Calculated properties

γ-TaNO, uniaxial strain ε = +0.8% along [100] by PBEsol => longest distance from O to its first shell of neighbours 1.975 Å, mean transverse strain -0.240 %
Nb3WO8 (C2/m), -0.75% biaxial strain in the (001) plane by r²SCAN => longest distance from O to its first shell of neighbours 2.092 Å, strain normal to the (001) plane 0.900 %
VTa2NbO8 (Cmm2), -1% biaxial strain in the (001) plane by PBEsol => longest distance from O to its first shell of neighbours 2.109 Å, strain normal to the (001) plane 1.089 %
M'-YTaO4, under biaxial strain of +0.8% in the (001) plane by PBE => longest distance from O to its first shell of neighbours 2.005 Å, strain normal to the (001) plane -0.500 %